Simulation summary

At the harmonic transition-state theory on r2SCAN+rVV10//rev-vdW-DF2 level, the reaction Ir(EtCp)(CO)2* → Ir(CO)2* + (EtCp)* on Ir(111) precovered with 5.6 CO per nm² (1.61 nm² of surface per periodic cell) (remark: the same calculation in rev-vdW-DF2 missed its lab check on clean surfaces' barriers; any barrier to entering the layer is left out; may be too fast, as any rise to the separated fragments isn't counted) shows a log10(reaction probability per collision from the gas) at 300 °C, site blocking by the layer ignored of 0.0.
According to harmonic transition-state theory on RPBE//rev-vdW-DF2, the reaction Ru(hfac)2(CO)2* → Ru(CF3C(O)CC(CF3)O)(hfac)(CO)2* + H* on Ru(0001) precovered with 5.0 O per nm² (1.59 nm² cell, hfac: hexafluoroacetylacetonate) (remark: the barrier may be too high, as the path starts above the reactants' lowest state; any barrier to entering the layer is left out; may be too fast, as any rise to the separated fragments isn't counted) has a log10(reaction probability per collision from the gas) at 300 °C, site blocking by the layer ignored of -42.5.
According to harmonic transition-state theory on RPBE//rev-vdW-DF2, the reaction Rh(hfac)(CO)2* → Rh(CO)2* + hfac* on Rh(111) precovered with 7.6 O per nm² (1.57 nm² cell, hfac: hexafluoroacetylacetonate) (remark: the layer has a lower arrangement that the search missed; the barrier may be too high, as the path starts above the reactants' lowest state; the layer rearranges into a higher form than its reference, and a lower one may exist; the search may have missed a lower arrangement of the layer; may be too fast, as any rise to the separated fragments isn't counted) has a log10(reaction probability per collision from the gas) at 300 °C, site blocking by the layer ignored of -36.1.
At the harmonic transition-state theory on rev-vdW-DF2 level, the elementary step HCOOH* → COOH* + H* on N(CH$_{3}$)$_{2}$-covered Mo(110) with 4.5 preadsorbed N(CH$_{3}$)$_{2}$ per nm² (1.12 nm² of surface per periodic cell) (remark: this method missed its lab check on clean surfaces' barriers; the layer rearranges into a higher form than its reference, and a lower one may exist; any barrier to entering the layer is left out) shows a log10(reaction probability per collision from the gas) at 300 °C, site blocking by the layer ignored of 0.0.